ωB97X-D3(BJ) predicts that the reactant complex of the gas-phase ligand exchange Cu(hfac)(cod) + AlH3 → CuH(cod) + AlH2(hfac) (singlet; cod: 1,5-cyclooctadiene, hfac: hexafluoroacetylacetonate) has a distance between the Al and O atoms that become bonded in the reaction of 3.17 Å and an Al-O Mayer bond order (bond formed by the reaction) of 0.00.